Calculated properties

- HfTiS$_2$Se$_2$ (Pm), isolated sheet, 2 monolayers: DFT-LDA (remark: doubtful) D(E) averaged from about 0.2 eV below to about 0.2 eV above E$_F$ 0.138 states/eV per atom
- TiNbO$_4$ (Cmmm), (010) face, 6.8 Å slab: DFT (PBE) D(E) averaged from about 0.2 eV below to about 0.2 eV above E$_F$ 0.685 states/eV per atom
- CoCu (P6$_3$/mmc), (10$\bar{1}$0) face, 8.5 Å slab: DFT (PBEsol) (remark: doubtful: the average over energy may be far from the value at the Fermi level itself, and can even change the other way) D(E) averaged from about 0.2 eV below to about 0.2 eV above E$_F$ 0.940 states/eV per atom, degree of spin polarisation around E$_F$ -61.83 %
- MnP-type nickel germanide, (001) face, 5.7 Å slab: BLYP D(E) averaged from about 0.2 eV below to about 0.2 eV above E$_F$ 0.503 states/eV per atom
- ScNbS$_4$ (P2/m), isolated sheet, 2 monolayers: DFT (PBEsol) D(E) averaged from about 0.2 eV below to about 0.2 eV above E$_F$ 0.116 states/eV per atom
- LiMg2Sn (Cm), (010) surface, 10.0 Å film: DFT-LDA D(E) averaged from about 0.2 eV below to about 0.2 eV above E$_F$ 0.361 states/eV per atom
- NaMnP (P4/nmm), (100) surface, 5.6 Å film: DFT-LDA D(E) averaged from about 0.2 eV below to about 0.2 eV above E$_F$ 0.615 states/eV per atom, degree of spin polarisation around E$_F$ -48.01 %, largest on-site spin moment 2.840 μB
- HfTiSi$_2$ (P2$_1$/m), (010) face, 7.4 Å slab: DFT (PBEsol) D(E) averaged from about 0.2 eV below to about 0.2 eV above E$_F$ 0.583 states/eV per atom
- manganese selenide, (001)-oriented film, around 8 angstroms thick, outermost manganese swapped out for iron: DFT (PBEsol) D(E) averaged from about 0.2 eV below to about 0.2 eV above E$_F$ 1.799 states/eV per atom, degree of spin polarisation around E$_F$ -54.81 %, largest on-site spin moment 3.776 μB
- NbWS$_2$Se$_2$ (Cm), isolated sheet, thickness 1 layer: r2SCAN meta-GGA D(E) averaged from about 0.2 eV below to about 0.2 eV above E$_F$ 0.483 states/eV per atom
- NiFe (C2/m): r2SCAN meta-GGA D(E) averaged from about 0.2 eV below to about 0.2 eV above E$_F$ 0.780 states/eV per atom, mean Fermi speed 3.428 10⁵ m/s, degree of spin polarisation around E$_F$ -65.05 %, largest on-site spin moment 2.961 μB [observed: Fe0.5Ni0.5 (alloy, Fm-3m): ordered moment 2.54 μB (single crystal, for Fe, 300 K, disordered, neutron scattering)]
- WMo2 (Fmmm), (001) surface, 13.5 Å film: DFT (PBE) D(E) averaged from about 0.2 eV below to about 0.2 eV above E$_F$ 0.777 states/eV per atom
- Heusler VMn$_2$Al (Fm$\bar{3}$m), (110) face, 8.1 Å slab: r2SCAN meta-GGA (remark: doubtful) D(E) averaged from about 0.2 eV below to about 0.2 eV above E$_F$ 0.545 states/eV per atom, degree of spin polarisation around E$_F$ 1.74 %, largest on-site spin moment 3.236 μB
- tungsten digermanide (I4/mmm), (100) face, 8.3 Å slab: DFT (PBE) D(E) averaged from about 0.2 eV below to about 0.2 eV above E$_F$ 0.512 states/eV per atom
- TaNbAsP (Imm2), (010) face, 6.8 Å slab: DFT (PBEsol) (remark: doubtful) D(E) averaged from about 0.2 eV below to about 0.2 eV above E$_F$ 0.470 states/eV per atom
- TiRuO$_4$ (P$\bar{4}$2$_1$m), (100) face, 4.6 Å slab: DFT (PBEsol) D(E) averaged from about 0.2 eV below to about 0.2 eV above E$_F$ 1.077 states/eV per atom
- Li$_5$Al$_4$ (P$\bar{3}$m1), (11$\bar{2}$0) face, 4.5 Å slab: DFT (PBE) (remark: doubtful) D(E) averaged from about 0.2 eV below to about 0.2 eV above E$_F$ 0.244 states/eV per atom
- Ge$_2$P$_2$Te (P$\bar{3}$m1), isolated sheet, thickness 1 layer: PBE+D3(BJ) D(E) averaged from about 0.2 eV below to about 0.2 eV above E$_F$ 0.370 states/eV per atom
- rhodium aluminide, (110)-oriented film, around 8 angstroms thick, outermost aluminum swapped out for titanium: DFT-LDA D(E) averaged from about 0.2 eV below to about 0.2 eV above E$_F$ 0.779 states/eV per atom
- CoNi2Al3 (P-3m1): DFT (PBE) D(E) averaged from about 0.2 eV below to about 0.2 eV above E$_F$ 0.644 states/eV per atom
- TiNbRu$_2$, (110)-oriented film, around 9 angstroms thick, outermost ruthenium swapped out for iridium: r2SCAN meta-GGA (remark: doubtful) D(E) averaged from about 0.2 eV below to about 0.2 eV above E$_F$ 0.496 states/eV per atom
- TiMo (Cmmm), (010) face, 18.4 Å slab: DFT-LDA D(E) averaged from about 0.2 eV below to about 0.2 eV above E$_F$ 1.107 states/eV per atom
- MnP-type NiSi (Pnma), (100) surface, 7.6 Å film: DFT (PBE) (remark: doubtful: the average over energy may be far from the value at the Fermi level itself, and can even change the other way) D(E) averaged from about 0.2 eV below to about 0.2 eV above E$_F$ 0.557 states/eV per atom
- alpha-magnesium, (0001) face, 10.3 Å slab: rSCAN (remark: doubtful: the k-mesh, or the interpolation on it, may be too coarse) D(E) averaged from about 0.2 eV below to about 0.2 eV above E$_F$ 0.395 states/eV per atom
- lacunar spinel GaTa$_4$Se$_8$, (001) face, 5.2 Å slab: DFT (PBE) D(E) averaged from about 0.2 eV below to about 0.2 eV above E$_F$ 0.651 states/eV per atom
- niobium nitride, (10$\bar{1}$0)-oriented film, around 8 angstroms thick, outermost niobium swapped out for molybdenum: DFT (PBE) D(E) averaged from about 0.2 eV below to about 0.2 eV above E$_F$ 0.515 states/eV per atom, degree of spin polarisation around E$_F$ 39.69 %
- Au$_3$In (I4/mmm), (100) face, 8.3 Å slab: DFT (PBE) (remark: doubtful) D(E) averaged from about 0.2 eV below to about 0.2 eV above E$_F$ 0.339 states/eV per atom
- AlAs, (001) film, about 8 Å thick: PW91 D(E) averaged from about 0.2 eV below to about 0.2 eV above E$_F$ 0.534 states/eV per atom
- TaB (Cmcm), (001) surface, 6.3 Å film: DFT (PBE) D(E) averaged from about 0.2 eV below to about 0.2 eV above E$_F$ 0.362 states/eV per atom
- Sr2PtAgAs2 (P-6m2), (11-20) surface, 6.5 Å film: DFT (PBEsol) D(E) averaged from about 0.2 eV below to about 0.2 eV above E$_F$ 0.753 states/eV per atom
- delta-titanium hydride (Fm$\bar{3}$m), (110) face, 7.7 Å slab: AM05 D(E) averaged from about 0.2 eV below to about 0.2 eV above E$_F$ 0.489 states/eV per atom
- Ta$_2$VC$_3$ (P$\bar{3}$m1), (10$\bar{1}$0) face, 10.8 Å slab: DFT (PBE) D(E) averaged from about 0.2 eV below to about 0.2 eV above E$_F$ 0.388 states/eV per atom